DFT results

| Formula | Symmetry | System | Functional | Remark | Result |
|---|---|---|---|---|---|
| polar orthorhombic hafnium oxide | Pca2_1 | Hf-site In, charge +1, spin 1, about C1 symmetry, nucleus: O with 3 Hf at 2.11 to 2.25 Å and 1 O at 2.34 Å, 4.43 Å from the atom with the most spin | r2SCAN on HSE06 geometries | a lower, rearranged state exists; the electron may be partly the host's own | nuclear quadrupole coupling constant of ¹⁷O -5.25 MHz; site spin magnetisation (Voronoi-cell integration) 0.395 electrons |
| α-Al2O3 | R-3c | Mg on Al's site next to Zn on Al's site, charge -1, spin 1/2, about C1 symmetry, nucleus: O with 3 Al at 1.82 to 1.96 Å and 1 Mg at 2.09 Å, 2.73 Å from the atom with the most spin | DD-PBE0 on HSE06 geometries | HSE06, which gave the structure, may spread the hole too far; the sign means little, as η is near 1 | nuclear quadrupole coupling constant of ¹⁷O -1.79 MHz |
| ordered Hf0.5Zr0.5O2 | Pc | Hf-site Si paired with Hf-site W, polar orthorhombic phase, Hf and Zr in alternate (001) planes, charge +1, spin 1/2, about C1 symmetry, nucleus: O with 1 W at 1.97 Å, 1 Hf at 2.18 Å and 1 Zr at 2.22 Å, 1.97 Å from the atom with the most spin | r2SCAN on HSE06 geometries | - | nuclear quadrupole coupling constant of ¹⁷O 3.11 MHz; site spin magnetisation (Voronoi-cell integration) 0.059 electrons |
| monoclinic zirconia | - | O-site F paired with F in an interstitial position, charge -1, spin 1/2, on the O site with 3 Zr at a mean 2.09 Å, about C1 symmetry, nucleus: O with 4 Zr at 2.17 to 2.30 Å, 2.19 Å from the atom with the most spin | r2SCAN on HSE06 geometries | - | nuclear quadrupole coupling constant of ¹⁷O -0.23 MHz; site spin magnetisation (Voronoi-cell integration) 0.045 electrons |